Simulation summary

r2SCAN+rVV10 gives CO adsorbate on the clean (100) surface of nickel (1.04 intact molecules per nm²) a deformation energy of the substrate of 0.04 eV, a molecular deformation energy on adsorption of 0.26 eV, an interaction energy of the strained adsorbate and surface in the distortion/interaction analysis of -2.45 eV, a ΔE_c,nl on adsorption (nonlocal dispersion term) of -0.17 eV, a change in zero-point vibrational energy on adsorption of 0.03 eV and a maximum adsorbate vibrational wavenumber (harmonic approximation) of 1672 cm^-1.

r2SCAN+rVV10 predicts that InMe3 adsorbed on bare α-Al2O3(1-102) (0.82 intact molecules per nm²) has a deformation energy of the substrate of 0.65 eV, a molecular deformation energy on adsorption of 1.03 eV, an interaction energy of the strained adsorbate and surface in the distortion/interaction analysis of -3.52 eV and a ΔE_c,nl on adsorption (nonlocal dispersion term) of -0.49 eV.

r2SCAN+rVV10 gives CH4 on C-type (bixbyite) In2O3(111) after fluorination to 10.1 F per square nanometre (0.56 intact molecules per nm²) (remark: one of several forms of this termination) a deformation energy of the substrate of 0.04 eV, a molecular deformation energy on adsorption of 0.02 eV, an interaction energy of the strained adsorbate and surface in the distortion/interaction analysis of -0.37 eV, a ΔE_c,nl on adsorption (nonlocal dispersion term) of -0.15 eV, a change in zero-point vibrational energy on adsorption of 0.05 eV and a maximum adsorbate vibrational wavenumber (harmonic approximation) of 3153 cm^-1.

r2SCAN+rVV10 gives HNMe2 adsorbed on amorphous Si3N4 with 4.3 F and 4.3 NH per nm² (coverage 0.86 per nm², intact) (remark: one small patch, and a learned potential made the glass; the surface is metastable, as it has a lower form) a deformation energy of the substrate of 0.81 eV, a molecular deformation energy on adsorption of 0.05 eV, an interaction energy of the strained adsorbate and surface in the distortion/interaction analysis of -1.94 eV and a ΔE_c,nl on adsorption (nonlocal dispersion term) of -0.29 eV.

r2SCAN+rVV10 predicts that acetylacetone (enol) adsorbed on Ge(100)-(2×1), with one SH and one H on each dimer, and every SH on the same side of the row (0.78 intact molecules per nm²) has a deformation energy of the substrate of 0.04 eV, a molecular deformation energy on adsorption of 0.02 eV, an interaction energy of the strained adsorbate and surface in the distortion/interaction analysis of -0.59 eV and a ΔE_c,nl on adsorption (nonlocal dispersion term) of -0.30 eV.

r2SCAN+rVV10 predicts that dicobalt hexacarbonyl tert-butylacetylene adsorbed on hydroxylated monoclinic HfO2(-111), with 2.3 terminal OH, 2.3 bridging OH and 2.3 H2O per nm² (0.76 intact molecules per nm²) has a deformation energy of the substrate of 0.08 eV, a molecular deformation energy on adsorption of 0.09 eV, an interaction energy of the strained adsorbate and surface in the distortion/interaction analysis of -1.16 eV and a ΔE_c,nl on adsorption (nonlocal dispersion term) of -0.72 eV.

r2SCAN+rVV10 gives an ethanethiol molecule adsorbed on the clean (100) surface of TiC (0.82 intact molecules per nm²) (remark: at best metastable, as a reacted form is lower in r2SCAN+rVV10) a deformation energy of the substrate of 0.05 eV, a molecular deformation energy on adsorption of 0.03 eV, an interaction energy of the strained adsorbate and surface in the distortion/interaction analysis of -0.91 eV and a ΔE_c,nl on adsorption (nonlocal dispersion term) of -0.32 eV.

r2SCAN+rVV10 predicts that adsorbed MoF6 on clean GaN(10-10) (1.01 intact molecules per nm²) has a deformation energy of the substrate of 1.41 eV, a molecular deformation energy on adsorption of 4.45 eV, an interaction energy of the strained adsorbate and surface in the distortion/interaction analysis of -8.79 eV and a ΔE_c,nl on adsorption (nonlocal dispersion term) of -0.47 eV.

r2SCAN+rVV10 predicts that Ta(NMe2)5 adsorbed on bare Cu2O(111) (0.81 intact molecules per nm²) has a deformation energy of the substrate of 0.90 eV, a molecular deformation energy on adsorption of 2.23 eV, an interaction energy of the strained adsorbate and surface in the distortion/interaction analysis of -5.54 eV and a ΔE_c,nl on adsorption (nonlocal dispersion term) of -1.20 eV.

r2SCAN+rVV10 gives iPrOH adsorbed on chlorinated rutile TiO2(110), with 2.6 terminal Cl and 2.6 bridging Cl per nm² (0.87 intact molecules per nm²) a deformation energy of the substrate of 0.44 eV, a molecular deformation energy on adsorption of 0.11 eV, an interaction energy of the strained adsorbate and surface in the distortion/interaction analysis of -2.20 eV and a ΔE_c,nl on adsorption (nonlocal dispersion term) of -0.44 eV.

r2SCAN+rVV10 predicts that SiH3(NMe2) adsorbed on a free monolayer of MoSe2 (0.66 intact molecules per nm²) has a deformation energy of the substrate of 0.00 eV, a molecular deformation energy on adsorption of 0.01 eV, an interaction energy of the strained adsorbate and surface in the distortion/interaction analysis of -0.46 eV and a ΔE_c,nl on adsorption (nonlocal dispersion term) of -0.31 eV.

r2SCAN+rVV10 gives acetic acid adsorbed on fluorinated MgO(111), with 13.1 bridging F per nm² (1.09 intact molecules per nm²) a deformation energy of the substrate of 0.01 eV, a molecular deformation energy on adsorption of 0.00 eV, an interaction energy of the strained adsorbate and surface in the distortion/interaction analysis of -0.31 eV and a ΔE_c,nl on adsorption (nonlocal dispersion term) of -0.19 eV.

r2SCAN+rVV10 predicts that RuCp2 adsorbed on α-cristobalite SiO2(101) with 4.9 Cl per nm² (coverage 0.61 per nm², intact) has a deformation energy of the substrate of 0.02 eV, a molecular deformation energy on adsorption of 0.00 eV, an interaction energy of the strained adsorbate and surface in the distortion/interaction analysis of -0.49 eV and a ΔE_c,nl on adsorption (nonlocal dispersion term) of -0.39 eV.

r2SCAN+rVV10 gives WCl5 adsorbed on bare AlN(10-10) (coverage 1.08 per nm², intact) (remark: at best metastable, as a reacted form is lower in r2SCAN+rVV10) a deformation energy of the substrate of 2.75 eV, a molecular deformation energy on adsorption of 5.39 eV, an interaction energy of the strained adsorbate and surface in the distortion/interaction analysis of -13.87 eV, a ΔE_c,nl on adsorption (nonlocal dispersion term) of -0.71 eV, a change in zero-point vibrational energy on adsorption of 0.04 eV and a maximum adsorbate vibrational wavenumber (harmonic approximation) of 481 cm^-1.